According to r²SCAN+U, Mn1 O6 Te1 Zn1 (P3̄1c) has a field gradient Vzz (Zn) of -0.50 ×10²¹ V/m², a field gradient's asymmetry (Zn) of 0.02, a quadrupole coupling size (Zn) of 1.47 MHz, a highest NQR line (Zn) of 0.440 MHz, a field gradient Vzz (Mn) of 0.62 ×10²¹ V/m² and a field gradient's asymmetry (Mn) of 0.03.

According to DFT (r2SCAN), Zr6AuGa (Pm-3) (remark: metallic, and in good metals electrons carry most of the heat) has an electronic thermal conductivity by Wiedemann Franz at 300 K of 13 W/(m K), a bulk over shear modulus of 1.91, a longitudinal sound speed of 4.85 km/s, a transverse sound speed of 2.69 km/s, a mean sound speed of 3.00 km/s, a Debye temperature of 325 K and a minimum lattice thermal conductivity of 0.75 W/(m K).

At the DFT (r2SCAN) level, Au9 Ba1 Sr2 (R3̄m) shows a mean Bader charge (Ba) of 1.38 e, a mean Bader charge (Sr) of 1.41 e and a mean Bader charge (Au) of -0.47 e.

According to DFT (r2SCAN), F1 Mg3 Na1 O11 Si4 (C2) has an electrons per atom (filled shells, Si 3p) of 0.9, a band centre from the valence band top (filled shells, Si 3p) of -4.72 eV, an electrons per atom (filled shells, O 2p) of 5.3, a band centre from the valence band top (filled shells, O 2p) of -2.88 eV, an electrons per atom (filled shells, F 2p) of 5.8 and a band centre from the valence band top (filled shells, F 2p) of -3.62 eV.

According to DFT (r2SCAN), N4 Y3 Zr1 (Cmmm) has a colour CIELAB (L*) of 39, a colour CIELAB (a*) of -9, a colour CIELAB (b*) of -25 and a colour CIELAB (C*) of 27.

According to DFT (r2SCAN), Al1 Co6 Ge1 (P4/mmm) has a volume of 11.3 Å³/atom.

At the r²SCAN+rVV10 level, Cl5 Cs3 Na2 (Immm) shows an electrons per atom (filled shells, Cs 5p) of 6.0, a band centre from the valence band top (filled shells, Cs 5p) of -6.13 eV, an electrons per atom (filled shells, Cl 3p) of 5.8 and a band centre from the valence band top (filled shells, Cl 3p) of -0.72 eV.

According to hybrid DFT (HSE06), Ba2 Mn1 S5 Sc1 (Cmc2₁) has a calculated band gap of 0.96 eV.

At the hybrid DFT (HSE06) level, Cs3Mn2SnBr9 (P-3m1) shows a calculated least direct gap of 3.40 eV and a calculated band gap with spin-orbit coupling of 2.88 eV.

At the DFT (r2SCAN) level, Li2 S1 Se3 V2 (P3m1) shows a mean Bader charge (Li) of 0.89 e, a mean Bader charge (V) of 1.36 e, a mean Bader charge (Se) of -1.10 e and a mean Bader charge (S) of -1.23 e.

According to DFT (r2SCAN), SrZn5Ga7 (Imm2) has a field gradient Vzz (Sr) of 0.72 ×10²¹ V/m², a field gradient's asymmetry (Sr) of 0.26, a quadrupole coupling size (Sr) of 5.34 MHz and a highest NQR line (Sr) of 0.884 MHz.

According to r²SCAN+rVV10, C₁₁H₁₆ClNO₂ (P1̄) has a distance to the next valence band of 0.01 eV.